Relaxed structures from a DFT study of S on C's site next to S on C's site in C (Fd-3m)

They can include metastable forms and reference structures, such as a clean host or a free molecule. Learned potentials proposed many of the starting structures, and made any amorphous part.

A periodic cell (C254S2, charge +1, net moment 1 μB), relaxed in r2SCAN:
256
Lattice="-7.1201 7.1201 7.1201 7.1201 -7.1201 7.1201 7.1201 7.1201 -7.1201" pbc="T T T"
C 7.12 5.339 -5.34
C 6.232 4.455 -4.451
C 6.23 8.002 -4.451
C 8.01 6.227 -4.449
C 7.12 3.57 -3.554
C 5.346 5.341 -3.567
C 7.121 7.116 -3.558
C 5.341 8.895 -3.558
C 3.556 10.681 -3.555
C 6.23 2.687 -2.658
C 9.791 2.682 -2.663
C 4.462 4.453 -2.685
C 8.011 4.456 -2.665
C 6.231 6.23 -2.67
C 4.449 8.009 -2.669
C 10.678 1.781 -1.778
C 5.343 3.567 -1.779
C 8.901 3.57 -1.771
C 3.582 5.337 -1.81
C 7.12 5.343 -1.777
C 5.34 7.12 -1.78
C 3.559 8.902 -1.78
C 7.12 1.817 -1.743
C 6.23 0.902 -0.872
C 9.791 0.897 -0.878
C 4.457 2.665 -0.894
C 8.01 2.691 -0.868
C 11.567 2.665 -0.894
C 2.71 4.434 -0.947
C 6.23 4.455 -0.886
C 4.452 6.229 -0.894
C 2.666 8.015 -0.891
C 6.228 8.006 -0.885
C 4.446 9.789 -0.884
C 2.662 11.569 -0.882
C 1.875 5.383 -0.128
C 7.12 0.006 0.011
C 10.677 -0.003 0.004
C 1.788 1.737 -0.025
C 5.343 1.78 0.008
C 8.901 1.789 0.01
C 12.445 1.752 -0.011
C 3.575 3.548 -0.011
C 7.121 3.571 0.011
C 5.339 5.341 -0.001
C 3.561 7.129 0
C 7.118 7.117 0.002
C 1.778 8.909 0.002
C 5.339 8.9 0.002
C 3.557 10.681 0.004
C 1.776 12.456 0.002
S 0.839 4.364 0.804
C 6.232 -0.892 0.895
C 9.788 -0.89 0.892
C 0.893 0.869 0.88
C 4.462 0.874 0.893
C 8.011 0.895 0.896
C 11.564 0.879 0.889
C 2.71 2.612 0.874
C 6.23 2.673 0.895
C 9.792 2.674 0.895
C 4.45 4.446 0.886
C 8.009 4.454 0.894
C 2.673 6.233 0.891
C 6.227 6.228 0.889
C 0.884 8.032 0.901
C 4.449 8.013 0.891
C 2.668 9.795 0.893
C 0.887 11.571 0.891
C 3.559 -1.782 1.782
C 7.12 -1.781 1.78
C 10.679 -1.779 1.778
C 1.781 -0.011 1.78
C 5.346 -0.007 1.782
C 8.9 0.002 1.781
C 12.459 -0.005 1.778
C 3.582 1.749 1.777
C 0.004 1.758 1.77
C 7.12 1.783 1.783
C 10.679 1.777 1.78
C 1.875 3.432 1.824
C 5.339 3.558 1.781
C 8.901 3.563 1.782
C 3.555 5.335 1.775
C 7.118 5.337 1.777
C 5.336 7.117 1.776
C 1.783 7.168 1.809
C -0.006 8.921 1.791
C 3.564 8.912 1.782
C 1.778 10.686 1.782
S 0.049 5.426 1.867
C 2.668 -2.668 2.67
C 4.451 -0.893 2.67
C 8.01 -0.889 2.667
C 11.571 -0.891 2.667
C 2.673 0.877 2.672
C 6.231 0.89 2.67
C 9.789 0.891 2.669
C 0.892 2.634 2.681
C 4.452 2.666 2.67
C 8.01 2.673 2.67
C 11.566 2.661 2.671
C 6.227 4.449 2.668
C 9.789 4.449 2.672
C 2.673 4.451 2.674
C 4.445 6.229 2.67
C 8.007 6.22 2.66
C 2.682 8.038 2.682
C 6.227 8.001 2.661
C -0.901 8.054 2.696
C 0.889 9.805 2.679
C -0.987 4.407 2.799
C 0.931 6.431 2.871
C 8.902 -1.78 3.55
C 7.118 7.099 3.54
C 5.337 8.894 3.549
C 3.557 -3.556 3.557
C 1.78 -1.779 3.562
C 5.339 -1.782 3.555
C 3.561 -0.005 3.562
C 7.121 0.001 3.556
C 10.681 0.001 3.555
C 1.779 1.761 3.575
C 5.34 1.78 3.56
C 8.899 1.784 3.556
C -0.005 3.55 3.596
C 3.561 3.559 3.57
C 7.118 3.561 3.558
C 5.336 5.336 3.557
C 8.898 5.336 3.558
C -1.823 5.356 3.618
C 1.783 5.368 3.609
C 3.561 7.125 3.565
C -1.789 8.923 3.572
C 1.779 8.925 3.579
C -0.013 7.222 3.663
C 4.444 -2.672 4.439
C 8.013 -2.68 4.43
C 6.23 -0.891 4.442
C 9.793 -0.889 4.437
C 4.449 0.89 4.449
C 8.009 0.898 4.44
C 6.228 2.675 4.446
C 8.008 4.447 4.448
C 6.227 6.221 4.442
C 4.45 8.009 4.45
C 2.669 -0.892 4.451
C 0.889 0.88 4.459
C -0.892 2.656 4.47
C 2.666 2.669 4.455
C 9.787 2.67 4.451
C -2.695 4.453 4.482
C 0.884 4.461 4.473
C 4.449 4.451 4.454
C 2.682 6.241 4.478
C -0.901 6.256 4.494
C -2.673 8.015 4.455
C 0.884 8.073 4.513
C 5.325 -3.571 5.313
C 8.908 -3.586 5.297
C 3.558 -1.78 5.337
C 7.124 -1.79 5.318
C 1.779 -0.004 5.345
C 5.341 0.002 5.336
C 8.899 0.015 5.321
C 3.559 1.78 5.342
C 7.119 1.79 5.332
C 1.778 3.561 5.349
C 5.339 3.562 5.34
C 8.897 3.561 5.341
C 7.117 5.334 5.336
C 5.337 7.108 5.334
C -3.56 8.895 5.336
C -0.001 1.772 5.351
C -1.785 3.559 5.354
C -3.574 5.338 5.356
C 3.564 5.342 5.352
C -0.006 5.35 5.362
C -1.789 7.132 5.364
C 1.779 7.138 5.366
C 8.021 -4.552 6.128
C 2.672 -2.666 6.234
C 6.225 -2.698 6.183
C 0.89 -0.891 6.234
C 4.446 -0.889 6.222
C 8.012 -0.88 6.195
C 2.667 0.891 6.231
C 6.228 0.909 6.216
C 0.887 2.669 6.235
C 4.446 2.676 6.229
C 8.007 2.675 6.229
C 6.228 4.45 6.229
C -0.894 4.451 6.241
C 2.668 4.453 6.236
C -2.675 6.228 6.242
C 0.889 6.239 6.245
C 4.451 6.227 6.234
C 8.008 6.22 6.225
C -4.443 7.987 6.219
C 6.228 7.985 6.212
C 7.077 -3.761 6.92
C 3.563 -3.559 7.122
C 1.781 -1.779 7.123
C 5.335 -1.78 7.118
C 3.556 0.005 7.121
C 7.116 0.036 7.11
C 1.777 1.781 7.121
C 5.335 1.793 7.119
C -0.002 3.56 7.124
C 3.557 3.564 7.121
C 7.118 3.564 7.12
C -1.782 5.339 7.127
C 1.778 5.342 7.126
C 5.34 5.339 7.121
C -3.558 7.109 7.123
C 7.118 7.106 7.112
C 6.225 -4.498 7.982
C 4.453 -2.665 8.016
C 2.669 -0.888 8.01
C 6.133 -0.762 7.968
C 0.888 0.888 8.008
C 4.426 0.921 8.014
C -0.892 2.669 8.01
C 2.662 2.677 8.009
C 6.226 2.681 8.011
C -2.672 4.449 8.013
C 0.887 4.451 8.012
C 4.448 4.453 8.01
C -4.451 6.223 8.012
C 6.23 6.225 8.009
C 5.335 -3.563 8.9
C 3.558 -1.776 8.905
C 1.778 -0.003 8.896
C 5.297 0.058 8.917
C -0.003 1.775 8.895
C 3.546 1.796 8.898
C -1.78 3.56 8.899
C 1.776 3.562 8.896
C 5.338 3.567 8.9
C 4.433 -0.878 9.802
C 2.665 0.89 9.784
C -2.669 2.674 9.787
C 0.888 2.665 9.78
C 4.445 2.681 9.788
C -0.89 4.448 9.785
C 2.669 4.451 9.784
C 3.551 0.005 10.685
C 1.778 1.768 10.663
C -0.002 3.552 10.666
C 3.562 3.562 10.669
C 0.887 0.853 11.534
C -0.892 2.652 11.546
C 2.677 2.659 11.548
C 2.665 -0.897 11.571
C 1.778 -0.017 12.449
C 0.003 1.717 12.398

A periodic cell (C254S2), relaxed in r2SCAN:
256
Lattice="-7.1201 7.1201 7.1201 7.1201 -7.1201 7.1201 7.1201 7.1201 -7.1201" pbc="T T T"
C 6.225 6.224 -6.217
C 7.106 5.346 -5.336
C 5.336 7.119 -5.333
C 6.222 4.451 -4.447
C 4.446 6.229 -4.446
C 3.561 3.559 -3.558
C 7.111 3.565 -3.56
C 5.335 5.341 -3.557
C 3.558 7.121 -3.559
C 2.677 2.67 -2.665
C 6.227 2.672 -2.671
C 9.765 2.686 -2.674
C 4.448 4.45 -2.669
C 7.995 4.461 -2.67
C 2.67 6.231 -2.671
C 6.223 6.235 -2.668
C 4.447 8.012 -2.671
C 3.565 1.783 -1.779
C 7.119 1.784 -1.782
C 10.683 1.765 -1.756
C 1.793 3.56 -1.769
C 5.339 3.561 -1.78
C 8.885 3.563 -1.771
C 3.56 5.339 -1.781
C 7.113 5.344 -1.779
C 5.335 7.122 -1.78
C 3.554 8.901 -1.788
C 2.681 0.894 -0.884
C 6.23 0.896 -0.895
C 9.78 0.888 -0.876
C 4.453 2.673 -0.888
C 8.003 2.671 -0.886
C 6.227 4.449 -0.891
C 2.675 4.451 -0.886
C 4.448 6.226 -0.895
C 2.658 8.01 -0.904
C 0.932 2.663 -0.847
C 0.007 -0.008 0.02
C 3.563 0.013 -0.006
C 7.12 0.006 -0.004
C 10.679 -0.01 0.014
C 1.804 1.783 0.025
C 5.341 1.784 -0.001
C 8.895 1.779 0.006
C 0.009 3.56 0.014
C 3.565 3.562 0.005
C 7.117 3.559 0.001
C 1.78 5.34 0.001
C 5.34 5.335 -0.004
C 3.556 7.111 -0.013
C 1.736 8.907 -0.043
C 2.596 9.806 0.818
C 2.66 -0.87 0.882
C 6.229 -0.876 0.88
C 9.788 -0.894 0.897
C 0.895 0.894 0.903
C 4.452 0.897 0.889
C 8.008 0.892 0.892
C 11.569 0.885 0.899
C -0.886 2.67 0.899
C 2.683 2.672 0.904
C 6.229 2.671 0.891
C 9.791 2.667 0.89
C 4.452 4.45 0.892
C 8.013 4.444 0.889
C 0.893 4.451 0.897
C -0.893 6.231 0.892
C 2.669 6.229 0.89
C 6.231 6.217 0.881
C 0.875 8.01 0.88
C 4.433 8.015 0.866
C 0.869 11.579 0.882
C 3.407 8.871 1.628
C 7.128 -1.766 1.778
C 10.677 -1.785 1.786
C 3.54 -1.743 1.762
C 1.773 0.013 1.784
C 5.339 0.008 1.775
C 8.9 0.002 1.782
C 0 1.783 1.787
C 3.565 1.785 1.786
C 7.118 1.78 1.78
C 10.68 1.778 1.782
C -1.779 3.559 1.782
C 1.784 3.562 1.786
C 5.341 3.559 1.782
C 8.904 3.554 1.779
C -0.003 5.339 1.782
C 3.562 5.339 1.784
C 7.129 5.326 1.78
C -1.781 7.121 1.78
C 1.765 7.111 1.778
C 5.354 7.096 1.785
C -0.01 8.901 1.775
C -1.786 10.674 1.786
C 1.742 10.699 1.762
S 4.424 9.815 2.645
C 9.789 -2.672 2.674
C 2.596 -2.597 2.655
C 6.224 -2.646 2.655
C 0.864 -0.865 2.673
C 4.441 -0.876 2.662
C 8.013 -0.884 2.669
C -0.897 0.896 2.675
C 2.668 0.897 2.673
C 6.227 0.892 2.668
C 9.789 0.89 2.67
C -2.669 2.668 2.67
C 0.89 2.673 2.674
C 4.451 2.67 2.673
C 8.01 2.666 2.668
C -0.891 4.45 2.67
C 2.671 4.45 2.674
C 6.234 4.442 2.671
C -2.667 6.229 2.668
C 0.883 6.226 2.669
C 4.46 6.221 2.681
C -0.893 8.012 2.668
C 2.645 8.015 2.655
C -2.671 9.788 2.673
C 0.875 9.798 2.662
C 5.328 -1.77 3.55
C 1.769 8.911 3.549
C 7.143 -3.564 3.576
C 3.407 -3.408 3.59
C 8.905 -1.776 3.562
C 1.736 -1.737 3.553
C -0.015 0.014 3.562
C 3.554 0.008 3.56
C 7.117 0 3.557
C -1.784 1.782 3.56
C 1.778 1.784 3.563
C 5.337 1.78 3.558
C 8.898 1.778 3.556
C -3.555 3.554 3.556
C -0.002 3.561 3.561
C 3.56 3.559 3.562
C 7.12 3.554 3.557
C -1.779 5.341 3.556
C 1.775 5.335 3.561
C 5.347 5.327 3.568
C -3.555 7.119 3.557
C -0.001 7.122 3.557
C 3.563 7.096 3.576
C -1.781 8.903 3.558
C 4.433 -2.646 4.446
C 6.226 -0.889 4.447
C 4.447 0.892 4.449
C 8.004 0.889 4.444
C -0.893 2.672 4.449
C 6.223 2.666 4.444
C 9.788 2.667 4.444
C 0.888 4.449 4.449
C 8.015 4.438 4.446
C -2.668 4.451 4.444
C -4.439 6.224 4.446
C -0.89 6.235 4.444
C -2.667 8.016 4.444
C 0.888 8.013 4.447
C 8.023 -2.661 4.453
C 2.658 -0.876 4.45
C 0.884 0.896 4.452
C 2.669 2.671 4.451
C 4.449 4.442 4.455
C 2.66 6.217 4.453
C 6.248 6.193 4.469
C 6.381 -4.42 4.603
C 4.419 7.858 4.602
C 3.557 -1.766 5.349
C 7.119 -1.778 5.34
C 1.775 0.006 5.341
C 5.335 0 5.338
C 8.895 -0.001 5.334
C -0.003 1.784 5.34
C 3.558 1.78 5.34
C 7.105 1.779 5.326
C -1.781 3.565 5.332
C 1.78 3.559 5.339
C 5.336 3.554 5.341
C 8.893 3.556 5.328
C -3.557 5.346 5.328
C 0 5.344 5.334
C 7.127 5.32 5.349
C -5.321 7.112 5.349
C -1.78 7.134 5.327
C 1.777 7.12 5.34
C 7.192 -5.355 5.413
C 5.355 -3.564 5.364
C 3.559 5.326 5.351
C 5.354 7.048 5.413
C 4.46 -4.461 6.24
C 2.669 -2.67 6.232
C 6.231 -2.661 6.244
C 0.888 -0.889 6.23
C 4.448 -0.884 6.234
C 8.008 -0.889 6.229
C -0.894 0.893 6.229
C 2.67 0.892 6.229
C 6.223 0.889 6.225
C -2.679 2.678 6.217
C 0.893 2.671 6.225
C 4.446 2.666 6.232
C 7.984 2.667 6.205
C 2.668 4.444 6.234
C 6.225 4.438 6.236
C -4.46 4.459 6.21
C -0.891 4.461 6.217
C -6.227 6.226 6.235
C 0.888 6.231 6.229
C -2.668 6.255 6.206
C 6.248 -6.249 6.267
C 4.456 6.188 6.273
C 5.347 -5.348 7.134
C 3.562 -3.563 7.121
C 1.78 -1.781 7.121
C 5.34 -1.776 7.126
C -0.001 0 7.119
C 3.56 0.002 7.121
C 7.113 -0.001 7.117
C -1.792 1.791 7.111
C 1.784 1.779 7.117
C 5.335 1.778 7.119
C -3.58 3.579 7.083
C 0.008 3.563 7.107
C 3.557 3.554 7.125
C 7.106 3.556 7.114
C -5.346 5.345 7.116
C 1.779 5.339 7.122
C 5.336 5.315 7.145
C -1.788 5.383 7.078
C -2.687 4.523 7.938
C 4.452 -2.672 8.011
C 2.675 -0.894 8.009
C 0.902 0.888 8.001
C 4.448 0.89 8.011
C -0.896 2.686 7.986
C 2.669 2.667 8.013
C 6.222 2.667 8.009
C 4.448 4.436 8.024
C 0.89 4.45 8.01
C -1.752 3.712 8.749
C 3.565 -1.785 8.899
C 1.793 -0.01 8.9
C 0.023 1.765 8.905
C 3.561 1.778 8.902
C 1.78 3.557 8.904
C 2.683 -2.684 9.789
C 0.932 -0.933 9.797
C -0.739 0.738 9.761
C 2.677 0.885 9.791
C 0.898 2.659 9.801
C 1.804 -1.805 10.677
C 0.071 -0.072 10.696
S -1.756 1.756 10.705
C 1.792 1.772 10.688
C 0.926 0.872 11.589
